Relaxed structures from a DFT study of Sb on Os's site at the I2 stacking fault on (0001) in Os (P63/mmc)

They can include metastable forms and reference structures, such as a clean host or a free molecule. Learned potentials proposed many of the starting structures, and made any amorphous part.

A guest at one site (Os143Sb), relaxed in r2SCAN:
144
Lattice="8.2144 -4.7426 0 0 9.4852 0 -1.3691 -0.7904 25.9871" pbc="T T T"
Os 6.846 -3.953 2.108
Os 2.737 -1.581 2.105
Os 5.477 -1.582 2.11
Os 1.368 0.79 2.123
Os 4.106 0.791 2.107
Os 6.844 0.79 2.112
Os 0 3.161 2.105
Os 2.738 3.161 2.107
Os 5.475 3.161 2.108
Os 1.369 5.534 2.11
Os 4.106 5.532 2.112
Os 0 7.905 2.108
Os 4.109 -2.372 4.267
Os 6.845 -2.37 4.275
Os -0.001 -0.001 4.266
Os 2.74 0 4.268
Os 5.477 -0.001 4.267
Os 1.37 2.373 4.268
Os 4.108 2.372 4.276
Os 6.843 2.371 4.267
Os 0 4.744 4.267
Os 2.738 4.744 4.267
Os 5.475 4.741 4.267
Os 1.369 7.113 4.275
Os 6.843 -3.949 6.424
Os 2.739 -1.585 6.423
Os 5.485 -1.585 6.441
Os 1.37 0.791 6.434
Os 4.112 0.793 6.424
Os 6.847 0.791 6.433
Os -0.003 3.164 6.423
Os 2.743 3.165 6.424
Os 5.471 3.159 6.439
Os 1.37 5.542 6.441
Os 4.108 5.534 6.433
Os 0.001 7.901 6.424
Os -0.015 -0.009 8.538
Os 2.757 -0.009 8.539
Os 1.371 2.392 8.539
Os 4.109 -2.369 8.569
Os 6.861 -2.379 8.589
Os 5.478 0.001 8.567
Os 4.095 2.364 8.588
Os 6.847 2.374 8.568
Os 0.003 4.743 8.569
Os 2.74 4.743 8.567
Os 5.479 4.743 8.568
Os 1.37 7.131 8.589
Os 5.474 -1.582 10.737
Os 6.84 0.787 10.733
Os 5.474 3.16 10.737
Os 1.367 5.532 10.737
Os 4.101 5.53 10.733
Os 6.74 -3.97 10.758
Os 2.801 -1.662 10.758
Sb 1.367 0.789 10.811
Os 4.208 0.773 10.759
Os -0.039 3.257 10.758
Os 2.774 3.257 10.759
Os -0.068 7.822 10.758
Os 5.509 -3.145 13.008
Os 4.091 -0.78 12.99
Os 6.849 -0.818 13.005
Os 5.45 1.594 13.005
Os 1.37 3.933 12.99
Os 4.106 3.923 13.005
Os 6.866 3.964 12.992
Os 0.031 6.343 13.008
Os 2.716 6.34 13.005
Os 1.371 -0.857 13.064
Os -0.056 1.616 13.064
Os 2.8 1.616 13.062
Os 4.105 -2.373 15.171
Os 6.837 -2.368 15.169
Os -0.004 -0.002 15.175
Os 2.739 -0.002 15.174
Os 5.475 0.001 15.173
Os 1.368 2.373 15.174
Os 4.112 2.374 15.17
Os 6.845 2.369 15.172
Os -0.003 4.741 15.171
Os 2.738 4.741 15.173
Os 5.474 4.743 15.172
Os 1.368 7.105 15.169
Os 5.474 -3.162 17.311
Os 1.368 -0.791 17.317
Os 4.107 -0.791 17.304
Os 6.843 -0.789 17.311
Os -0.001 1.58 17.317
Os 2.737 1.58 17.318
Os 5.477 1.58 17.31
Os 1.369 3.952 17.304
Os 4.107 3.954 17.31
Os 6.846 3.952 17.303
Os -0.002 6.321 17.311
Os 2.738 6.321 17.311
Os 4.108 -2.371 19.478
Os 6.845 -2.371 19.472
Os -0.002 -0.001 19.478
Os 2.74 0 19.475
Os 5.476 0 19.48
Os 1.37 2.373 19.475
Os 4.109 2.372 19.471
Os 6.845 2.372 19.477
Os 0.001 4.743 19.478
Os 2.738 4.742 19.48
Os 5.477 4.742 19.477
Os 1.369 7.113 19.472
Os 5.477 -3.162 21.636
Os 1.37 -0.79 21.634
Os 4.108 -0.79 21.63
Os 6.846 -0.79 21.633
Os 0.001 1.581 21.634
Os 2.738 1.581 21.636
Os 5.476 1.581 21.633
Os 1.37 3.953 21.63
Os 4.107 3.952 21.633
Os 6.846 3.953 21.631
Os 0 6.324 21.636
Os 2.738 6.324 21.633
Os 4.107 -2.371 23.788
Os 6.845 -2.371 23.783
Os -0.001 0 23.79
Os 2.739 0 23.786
Os 5.475 0 23.79
Os 1.369 2.372 23.786
Os 4.107 2.371 23.784
Os 6.845 2.371 23.787
Os 0 4.743 23.788
Os 2.737 4.742 23.79
Os 5.475 4.743 23.787
Os 1.369 7.113 23.783
Os 5.476 -3.163 25.946
Os 1.369 -0.79 25.941
Os 4.107 -0.79 25.943
Os 6.845 -0.791 25.945
Os 0 1.58 25.941
Os 2.737 1.58 25.946
Os 5.476 1.581 25.944
Os 1.369 3.952 25.943
Os 4.107 3.952 25.944
Os 6.846 3.953 25.938
Os -0.001 6.324 25.946
Os 2.738 6.323 25.945

A guest at one site (Os143Sb), relaxed in r2SCAN:
144
Lattice="8.2144 -4.7426 0 0 9.4852 0 -1.3691 -0.7904 25.9871" pbc="T T T"
Os 6.844 -3.952 2.109
Os 2.736 -1.58 2.115
Os 5.475 -1.581 2.105
Os 1.37 0.791 2.108
Os 4.107 0.791 2.104
Os 6.845 0.79 2.103
Os -0.001 3.159 2.115
Os 2.739 3.161 2.104
Os 5.478 3.163 2.116
Os 1.368 5.532 2.105
Os 4.107 5.533 2.103
Os -0.001 7.903 2.109
Os 4.104 -2.37 4.27
Os 6.845 -2.362 4.255
Os -0.001 0 4.281
Os 2.747 -0.004 4.256
Os 5.476 0 4.263
Os 1.37 2.381 4.256
Os 4.11 2.373 4.268
Os 6.837 2.365 4.257
Os 0 4.739 4.27
Os 2.738 4.742 4.263
Os 5.466 4.739 4.257
Os 1.377 7.109 4.255
Os 6.825 -3.94 6.381
Os 2.733 -1.578 6.434
Os 5.474 -1.577 6.429
Os 1.391 0.803 6.382
Os 4.111 0.791 6.428
Os 6.844 0.787 6.428
Os 0 3.156 6.434
Os 2.741 3.165 6.428
Os 5.483 3.166 6.435
Os 1.371 5.529 6.429
Os 4.104 5.534 6.428
Os 0 7.881 6.381
Os 4.109 -2.371 8.577
Os 6.837 -2.323 8.584
Sb 0.001 0 8.641
Os 2.786 -0.015 8.586
Os 5.478 0.001 8.584
Os 6.81 2.339 8.586
Os 1.38 2.421 8.586
Os 4.107 2.371 8.576
Os 0.001 4.744 8.577
Os 2.74 4.744 8.584
Os 5.431 4.728 8.586
Os 1.407 7.082 8.584
Os 2.72 -1.579 10.745
Os -0.007 3.145 10.745
Os 5.481 3.164 10.745
Os 6.764 -3.908 10.839
Os 5.465 -1.598 10.753
Os 1.446 0.835 10.839
Os 4.095 0.808 10.753
Os 6.862 0.788 10.754
Os 2.747 3.142 10.753
Os 1.348 5.532 10.753
Os 4.113 5.549 10.754
Os -0.002 7.812 10.839
Os 5.475 -3.163 12.992
Os 1.354 -0.777 13.001
Os 4.129 -0.78 13.019
Os 6.834 -0.775 13.018
Os 0.004 1.562 13.001
Os 2.734 1.578 12.989
Os 5.479 1.563 13.018
Os 1.389 3.966 13.019
Os 4.093 3.963 13.018
Os 6.865 3.964 13.006
Os -0.002 6.323 12.992
Os 2.746 6.306 13.018
Os 4.099 -2.368 15.174
Os 6.841 -2.372 15.175
Os -0.001 -0.001 15.175
Os 2.739 0 15.174
Os 5.475 -0.001 15.167
Os 1.369 2.372 15.174
Os 4.112 2.374 15.176
Os 6.845 2.369 15.174
Os -0.001 4.734 15.174
Os 2.737 4.742 15.167
Os 5.474 4.744 15.174
Os 1.366 7.11 15.175
Os 5.476 -3.161 17.305
Os 1.37 -0.793 17.308
Os 4.106 -0.79 17.316
Os 6.844 -0.792 17.314
Os -0.002 1.582 17.308
Os 2.738 1.581 17.303
Os 5.476 1.58 17.312
Os 1.369 3.951 17.316
Os 4.107 3.952 17.312
Os 6.843 3.951 17.311
Os 0 6.323 17.305
Os 2.736 6.323 17.314
Os 4.107 -2.371 19.474
Os 6.846 -2.372 19.477
Os -0.001 0 19.471
Os 2.738 0.002 19.473
Os 5.477 0 19.466
Os 1.37 2.37 19.473
Os 4.109 2.372 19.476
Os 6.846 2.373 19.475
Os 0 4.743 19.474
Os 2.738 4.743 19.466
Os 5.478 4.743 19.475
Os 1.369 7.115 19.477
Os 5.477 -3.161 21.629
Os 1.37 -0.79 21.631
Os 4.108 -0.79 21.633
Os 6.846 -0.79 21.631
Os 0.001 1.582 21.631
Os 2.739 1.581 21.628
Os 5.477 1.581 21.631
Os 1.37 3.953 21.633
Os 4.108 3.953 21.631
Os 6.846 3.953 21.64
Os 0.001 6.323 21.629
Os 2.739 6.324 21.631
Os 4.107 -2.371 23.784
Os 6.845 -2.371 23.786
Os 0 0 23.779
Os 2.738 0.001 23.783
Os 5.476 0 23.781
Os 1.37 2.371 23.783
Os 4.108 2.372 23.787
Os 6.846 2.371 23.781
Os 0.001 4.743 23.784
Os 2.738 4.743 23.781
Os 5.477 4.743 23.781
Os 1.369 7.114 23.786
Os 5.478 -3.162 25.935
Os 1.368 -0.791 25.936
Os 4.107 -0.79 25.942
Os 6.846 -0.791 25.939
Os -0.001 1.58 25.936
Os 2.739 1.582 25.937
Os 5.476 1.583 25.936
Os 1.369 3.952 25.942
Os 4.109 3.951 25.936
Os 0.001 6.324 25.935
Os 2.738 6.324 25.939
Os 6.846 3.952 25.951

A guest at one site (Os143Sb), relaxed in r2SCAN:
144
Lattice="8.2144 -4.7426 0 0 9.4852 0 -1.3691 -0.7904 25.9871" pbc="T T T"
Os 6.836 -3.948 2.097
Os 2.737 -1.591 2.096
Os 5.478 -1.583 2.106
Os 1.368 0.79 2.119
Os 4.116 0.795 2.096
Os 6.844 0.79 2.102
Os -0.01 3.166 2.096
Os 2.747 3.167 2.096
Os 5.473 3.16 2.105
Os 1.369 5.536 2.106
Os 4.107 5.532 2.102
Os -0.001 7.894 2.097
Os -0.03 -0.017 4.215
Os 2.767 -0.017 4.213
Os 1.369 2.405 4.213
Os 4.11 -2.37 4.262
Os 6.847 -2.372 4.269
Os 5.475 -0.004 4.262
Os 4.106 2.371 4.268
Os 6.841 2.373 4.261
Os 0.002 4.744 4.262
Os 2.734 4.744 4.262
Os 5.476 4.738 4.261
Os 1.369 7.115 4.269
Os 6.792 -3.939 6.443
Os 2.754 -1.635 6.444
Os 5.474 -1.58 6.445
Sb 1.37 0.791 6.429
Os 4.161 0.804 6.443
Os 6.846 0.791 6.446
Os -0.039 3.203 6.444
Os 2.777 3.202 6.443
Os 5.479 3.163 6.447
Os 1.369 5.531 6.445
Os 4.108 5.533 6.446
Os -0.015 7.851 6.443
Os 4.113 -2.372 8.598
Os 6.85 -2.372 8.591
Os -0.024 -0.014 8.642
Os 2.763 -0.012 8.642
Os 5.48 -0.003 8.599
Os 1.371 2.399 8.642
Os 4.106 2.371 8.591
Os 6.843 2.371 8.599
Os 0.002 4.748 8.598
Os 2.738 4.748 8.599
Os 5.475 4.74 8.599
Os 1.371 7.118 8.591
Os 1.364 0.787 10.725
Os 6.831 -3.965 10.771
Os 2.749 -1.586 10.772
Os 5.47 -1.58 10.75
Os 4.118 0.776 10.77
Os 6.84 0.787 10.761
Os 0.001 3.174 10.772
Os 2.731 3.178 10.77
Os 5.476 3.162 10.754
Os 1.367 5.528 10.75
Os 4.102 5.53 10.761
Os -0.018 7.899 10.771
Os 5.485 -3.159 13.011
Os 1.373 -0.802 13.015
Os 4.107 -0.787 13.007
Os 6.852 -0.793 13.01
Os -0.008 1.59 13.015
Os 2.754 1.59 13.017
Os 5.473 1.583 13.008
Os 4.108 3.948 13.008
Os 1.372 3.95 13.007
Os 6.853 3.956 13.008
Os 0.007 6.33 13.011
Os 2.74 6.331 13.01
Os 4.106 -2.373 15.171
Os 6.844 -2.372 15.169
Os 0.001 0 15.169
Os 2.736 0 15.166
Os 5.477 -0.001 15.172
Os 1.368 2.369 15.166
Os 4.107 2.371 15.17
Os 6.844 2.369 15.171
Os -0.002 4.742 15.171
Os 2.738 4.743 15.172
Os 5.474 4.742 15.171
Os 1.368 7.113 15.169
Os 5.476 -3.163 17.307
Os 1.368 -0.79 17.307
Os 4.106 -0.79 17.305
Os 6.844 -0.79 17.306
Os 0 1.58 17.307
Os 2.736 1.58 17.307
Os 5.476 1.58 17.305
Os 1.369 3.951 17.305
Os 4.106 3.953 17.305
Os 6.846 3.953 17.305
Os -0.001 6.324 17.307
Os 2.738 6.322 17.306
Os 4.108 -2.371 19.471
Os 6.846 -2.371 19.47
Os 0 0 19.477
Os 2.739 0 19.47
Os 5.476 0 19.472
Os 1.37 2.372 19.47
Os 4.108 2.372 19.469
Os 6.846 2.372 19.471
Os 0.001 4.743 19.471
Os 2.738 4.742 19.472
Os 5.477 4.742 19.471
Os 1.37 7.114 19.47
Os 5.476 -3.161 21.629
Os 1.369 -0.79 21.627
Os 4.108 -0.791 21.628
Os 6.846 -0.79 21.628
Os 0.001 1.581 21.627
Os 2.739 1.581 21.629
Os 5.477 1.582 21.627
Os 1.369 3.953 21.628
Os 4.108 3.952 21.627
Os 6.847 3.953 21.627
Os 0 6.323 21.629
Os 2.739 6.324 21.628
Os 4.108 -2.372 23.779
Os 6.845 -2.372 23.776
Os 0 0 23.79
Os 2.737 0.001 23.776
Os 5.476 0 23.781
Os 1.37 2.37 23.776
Os 4.107 2.371 23.778
Os 6.846 2.372 23.776
Os 0 4.743 23.779
Os 2.738 4.743 23.781
Os 5.477 4.743 23.776
Os 1.368 7.114 23.776
Os 5.476 -3.162 25.942
Os 1.37 -0.791 25.938
Os 4.107 -0.791 25.936
Os 6.845 -0.79 25.936
Os 0 1.582 25.938
Os 2.737 1.58 25.943
Os 5.475 1.581 25.936
Os 1.368 3.952 25.936
Os 4.107 3.951 25.936
Os 6.844 3.951 25.938
Os 0 6.324 25.942
Os 2.739 6.323 25.936

A guest at one site (Os143Sb), relaxed in r2SCAN:
144
Lattice="8.2144 -4.7426 0 0 9.4852 0 -1.3691 -0.7904 25.9871" pbc="T T T"
Os 6.791 -3.939 2.116
Os 2.752 -1.634 2.116
Os 5.472 -1.579 2.115
Sb 1.368 0.79 2.12
Os 4.16 0.804 2.116
Os 6.845 0.79 2.116
Os -0.04 3.2 2.116
Os 2.777 3.201 2.116
Os 5.48 3.164 2.115
Os 1.369 5.528 2.115
Os 4.106 5.533 2.116
Os -0.016 7.85 2.116
Os 4.109 -2.371 4.29
Os 6.848 -2.373 4.281
Os -0.029 -0.017 4.341
Os 2.766 -0.016 4.341
Os 5.476 -0.003 4.29
Os 1.369 2.404 4.341
Os 4.104 2.37 4.281
Os 6.842 2.372 4.29
Os 0.002 4.744 4.29
Os 2.736 4.744 4.29
Os 5.476 4.739 4.29
Os 1.369 7.117 4.281
Os 1.369 0.791 6.441
Os 6.837 -3.946 6.465
Os 2.738 -1.591 6.466
Os 5.48 -1.583 6.452
Os 4.116 0.797 6.465
Os 6.846 0.791 6.458
Os -0.009 3.166 6.466
Os 2.748 3.166 6.465
Os 5.473 3.16 6.454
Os 1.369 5.538 6.452
Os 4.108 5.534 6.458
Os 0.001 7.894 6.465
Os 4.11 -2.371 8.595
Os 6.846 -2.371 8.59
Os 0 0 8.593
Os 2.74 0 8.594
Os 5.478 0 8.596
Os 1.37 2.373 8.594
Os 4.108 2.372 8.59
Os 6.846 2.372 8.596
Os 0.001 4.745 8.595
Os 2.739 4.744 8.596
Os 5.477 4.743 8.596
Os 1.37 7.114 8.59
Os 1.363 0.787 10.736
Os 6.845 -3.961 10.759
Os 2.739 -1.581 10.76
Os 5.469 -1.578 10.754
Os 4.106 0.783 10.759
Os 6.839 0.787 10.75
Os 0.001 3.162 10.76
Os 2.731 3.164 10.759
Os 5.476 3.162 10.757
Os 1.368 5.526 10.754
Os 4.101 5.53 10.75
Os -0.008 7.908 10.759
Os 5.485 -3.159 13.006
Os 1.377 -0.797 13.004
Os 4.108 -0.79 12.998
Os 6.852 -0.795 13.003
Os -0.001 1.591 13.004
Os 2.744 1.584 13.007
Os 5.474 1.588 13.002
Os 4.112 3.947 13.002
Os 1.37 3.952 12.998
Os 6.846 3.952 12.999
Os 0.007 6.33 13.006
Os 2.737 6.332 13.003
Os 4.107 -2.373 15.161
Os 6.845 -2.372 15.161
Os -0.001 -0.001 15.166
Os 2.737 0 15.162
Os 5.475 -0.001 15.163
Os 1.369 2.37 15.162
Os 4.106 2.37 15.161
Os 6.845 2.37 15.161
Os -0.001 4.743 15.161
Os 2.736 4.742 15.163
Os 5.475 4.743 15.161
Os 1.368 7.114 15.161
Os 5.476 -3.163 17.301
Os 1.368 -0.79 17.297
Os 4.107 -0.791 17.298
Os 6.844 -0.79 17.299
Os 0 1.579 17.297
Os 2.737 1.58 17.301
Os 5.476 1.58 17.298
Os 1.368 3.952 17.298
Os 4.106 3.953 17.298
Os 6.846 3.952 17.295
Os -0.001 6.323 17.301
Os 2.738 6.322 17.299
Os 4.109 -2.372 19.462
Os 6.845 -2.372 19.459
Os 0 0 19.478
Os 2.737 0.001 19.46
Os 5.477 0 19.466
Os 1.37 2.37 19.46
Os 4.107 2.371 19.46
Os 6.847 2.372 19.46
Os 0 4.744 19.462
Os 2.739 4.743 19.466
Os 5.478 4.743 19.46
Os 1.368 7.114 19.459
Os 5.477 -3.161 21.628
Os 1.371 -0.791 21.622
Os 4.109 -0.79 21.619
Os 6.846 -0.789 21.62
Os 0.001 1.583 21.622
Os 2.739 1.581 21.629
Os 5.476 1.581 21.619
Os 1.37 3.953 21.619
Os 4.107 3.952 21.619
Os 6.845 3.952 21.623
Os 0.001 6.324 21.628
Os 2.739 6.323 21.62
Os 4.11 -2.373 23.778
Os 6.836 -2.367 23.765
Os 0.001 0 23.789
Os 2.747 0.005 23.766
Os 5.477 0 23.775
Os 1.378 2.377 23.766
Os 4.105 2.37 23.777
Os 6.846 2.361 23.766
Os 0 4.746 23.778
Os 2.738 4.743 23.775
Os 5.468 4.748 23.766
Os 1.368 7.104 23.765
Os 5.48 -3.163 25.941
Os 1.397 -0.805 25.884
Os 4.108 -0.793 25.933
Os 6.847 -0.788 25.933
Os 0.001 1.612 25.884
Os 2.735 1.579 25.941
Os 5.473 1.582 25.933
Os 4.107 3.949 25.933
Os 6.818 3.937 25.884
Os 1.367 3.954 25.933
Os 0 6.327 25.941
Os 2.741 6.324 25.933

A guest at one site (Os143Sb), relaxed in r2SCAN:
144
Lattice="8.2144 -4.7426 0 0 9.4852 0 -1.3691 -0.7904 25.9871" pbc="T T T"
Os 2.734 -1.581 2.12
Os 5.472 -1.583 2.13
Os 4.106 0.794 2.13
Os 6.847 0.788 2.131
Os -0.002 3.158 2.12
Os 2.741 3.159 2.13
Os 5.477 3.162 2.12
Os 1.365 5.531 2.13
Os 4.106 5.536 2.131
Os 6.815 -3.937 2.178
Os 1.396 0.806 2.177
Os -0.002 7.871 2.178
Os 4.103 -2.37 4.284
Os 6.846 -2.361 4.298
Os -0.001 -0.001 4.27
Os 2.746 -0.005 4.296
Os 5.475 -0.001 4.287
Os 1.369 2.381 4.296
Os 4.11 2.373 4.286
Os 6.835 2.365 4.297
Os -0.001 4.738 4.284
Os 2.737 4.742 4.287
Os 5.466 4.737 4.297
Os 1.378 7.109 4.298
Os 2.738 -1.581 6.448
Os 0 3.162 6.448
Os 5.477 3.162 6.447
Os 6.844 -3.951 6.454
Os 5.476 -1.579 6.454
Os 1.37 0.791 6.455
Os 4.109 0.79 6.455
Os 6.845 0.79 6.456
Os 2.739 3.163 6.455
Os 1.37 5.532 6.454
Os 4.107 5.533 6.456
Os 0 7.903 6.454
Os 4.107 -2.37 8.593
Os 6.847 -2.371 8.595
Os 0.001 0 8.582
Os 2.739 0 8.595
Os 5.477 0 8.591
Os 1.369 2.372 8.595
Os 4.109 2.373 8.593
Os 6.845 2.373 8.595
Os 0.001 4.742 8.593
Os 2.739 4.743 8.591
Os 5.478 4.741 8.595
Os 1.37 7.115 8.595
Os 2.731 -1.584 10.747
Os 5.474 -1.585 10.748
Os 4.103 0.791 10.749
Os -0.006 3.157 10.747
Os 2.737 3.157 10.749
Os 5.469 3.158 10.747
Os 1.365 5.534 10.748
Os 6.839 -3.949 10.751
Os 1.368 0.79 10.755
Os 6.844 0.791 10.751
Os 4.107 5.532 10.751
Os 0 7.897 10.751
Os 5.477 -3.161 12.998
Os 1.371 -0.785 12.998
Os 4.113 -0.786 13.003
Os 6.847 -0.783 13.001
Os 0.006 1.58 12.998
Os 2.737 1.58 12.997
Os 5.482 1.579 13
Os 1.376 3.955 13.003
Os 4.109 3.958 13
Os 6.852 3.956 13.012
Os 0.001 6.323 12.998
Os 2.745 6.321 13.001
Os 4.106 -2.371 15.159
Os 6.845 -2.371 15.159
Os -0.001 -0.001 15.157
Os 2.738 0 15.159
Os 5.475 0 15.158
Os 1.369 2.371 15.159
Os 4.107 2.371 15.16
Os 6.845 2.371 15.156
Os -0.001 4.741 15.159
Os 2.737 4.742 15.158
Os 5.476 4.742 15.156
Os 1.369 7.113 15.159
Os 5.477 -3.162 17.291
Os 1.368 -0.791 17.291
Os 4.107 -0.791 17.296
Os 6.845 -0.792 17.294
Os -0.001 1.58 17.291
Os 2.739 1.581 17.293
Os 5.476 1.582 17.291
Os 1.369 3.952 17.296
Os 4.108 3.951 17.291
Os 6.846 3.952 17.307
Os 0 6.324 17.291
Os 2.737 6.324 17.294
Os 4.107 -2.371 19.46
Os 6.846 -2.372 19.468
Os 0.003 0.002 19.462
Os 2.739 0.002 19.46
Os 5.477 0 19.46
Os 1.371 2.372 19.46
Os 4.11 2.373 19.468
Os 6.846 2.369 19.462
Os 0.001 4.742 19.46
Os 2.739 4.743 19.46
Os 5.475 4.744 19.462
Os 1.369 7.115 19.468
Os 5.478 -3.151 21.611
Os 1.379 -0.795 21.611
Os 4.108 -0.79 21.617
Os 6.846 -0.793 21.623
Os 0.001 1.592 21.611
Os 2.741 1.583 21.623
Os 5.468 1.576 21.612
Os 4.099 3.948 21.612
Os 1.37 3.953 21.617
Os 6.846 3.953 21.633
Os 0.01 6.319 21.611
Os 2.736 6.326 21.623
Os 0.026 0.015 23.726
Os 6.845 2.342 23.725
Os 5.451 4.757 23.725
Os 4.104 -2.371 23.771
Os 6.845 -2.375 23.781
Os 2.74 0.003 23.771
Os 5.478 -0.003 23.771
Os 1.372 2.372 23.771
Os 4.11 2.373 23.78
Os -0.001 4.74 23.771
Os 2.737 4.745 23.771
Os 1.366 7.115 23.781
Os 5.461 -3.108 25.946
Os 1.424 -0.805 25.946
Os 4.107 -0.79 25.948
Os 6.845 -0.787 25.947
Os 5.437 1.54 25.946
Os 0.015 1.635 25.946
Os 2.734 1.579 25.946
Os 4.052 3.938 25.946
Os 1.369 3.952 25.948
Os 0.039 6.283 25.946
Os 2.741 6.321 25.947
Sb 6.845 3.952 25.952
